First-principles data

ωB97M-V//ωB97X-D3(BJ) run on the gas-phase dissociation CF3CN⁺ → CF2CN + F⁺, parent molecule: trifluoroacetonitrile (remark: not checked against measurements) finished: dissociation energy at 0 K = 8.89 eV
PBE0-D3(BJ)//ωB97X-D3(BJ) run on electron-impact ion-pair formation from gas-phase NiOF giving NiO⁺ and F⁻ (remark: not checked against measurements) finished: thermodynamic threshold energy at 0 K = 10.40 eV
RPBE on r2SCAN geometries run on Sb substituting for W in amorphous W2N, mean across local environments, one per site (remark: not checked against measurements; a learned potential made the glass) finished: E_sub with μ_Sb and μ_W set to the bulk elements = 1.19 eV
r2SCAN-D4//ωB97X-D3(BJ) run on gas-phase dissociative ionization e⁻ + Ti(OtBu)3 → Ti(OtBu)2 + OtBu⁺ (rearranged) + 2 e⁻ (remark: not checked against measurements) finished: thermodynamic threshold energy at 0 K = 10.65 eV
r2SCAN meta-GGA run on amorphous In-Ga-Zn oxide (In:Ga:Zn = 1:3:2), O atom (bonded to 2 Ga and 1 Zn; 2.90 Å from the defect) at interstitial H (charge -1; as a hydroxyl; nearest metals Ga at 2.4 Å, Zn at 2.6 Å, In at 3.0 Å, Ga at 3.1 Å and Zn at 3.3 Å) (remark: not checked against measurements; a learned potential made the glass; metals trap two of the electrons, and in HSE06 such forms are almost never as stable as charge +1; includes a lasting rearrangement of the glass; without the cell's charged background, about 0.2 eV higher per unit of positive charge; with the core hole its sign may differ) finished: initial-state O 1s core-level shift (CLS) from the mean O binding energy in the defect-free film = -0.22 eV, change in the atom's initial-state O 1s binding energy on introducing the defect = 0.29 eV
rev-vdW-DF2 run on the reaction hfac* + HCOOH* → Hhfac* + HCOO* on Ir(111), Hhfac: hexafluoroacetylacetone (enol), hfac: hexafluoroacetylacetonate (remark: not checked against measurements) finished: ΔE of reaction with adsorbates at infinite separation = -0.65 eV
r2SCAN meta-GGA run on ZrO2 in Pca21, C on Zr's site finished: shortest C–O bond length, q = +4 = 1.26 angstrom, distance of the C atom from the lattice site, charge +4 = 1.15 angstrom, shortest C–O bond length, q = +3 = 1.27 angstrom, distance of the C atom from the lattice site, charge +3 = 1.28 angstrom, shortest C–O bond length, q = +1 = 1.28 angstrom, distance of the C atom from the lattice site, charge +1 = 1.27 angstrom
HSE06 on r2SCAN+rVV10 geometries run on polar orthorhombic (Pca21) ZrO2 with Ba on 3.12% of the cation sites and compensating vacancies on 1.56% of the O sites, (001) film at -3% biaxial strain, one quasi-random Zr31BaO63 cell (remark: not checked against measurements) finished: calculated VBM–CBM gap (counting any defect levels) = 5.30 eV